Simulation summary

Within r2SCAN meta-GGA, Hf3NiS6 [P2_1/m, #11] is found to have a B0 of 62 GPa. Pt2NiV [P4/mmm, #123] was studied in r2SCAN meta-GGA, where its B0 equals 230 GPa. Within r2SCAN meta-GGA, Li15Au4 [I-43d] is found to have a B0 of 30 GPa. Within r2SCAN meta-GGA, NbNaN2 [R3, #146] is found to have a B0 of 47 GPa. Within r2SCAN meta-GGA, MoScGe [I4/mmm, #139] is found to have a B0 of 136 GPa. CsNb5O13 [P21/m] was studied in r2SCAN meta-GGA, where its B0 equals 40 GPa. Within r²SCAN+rVV10, NbKO2 [P6_3/mmc, #194] is found to have a B0 of 159 GPa. HfZr2Ni2 [Pnnm] was studied in r2SCAN meta-GGA, where its B0 equals 129 GPa.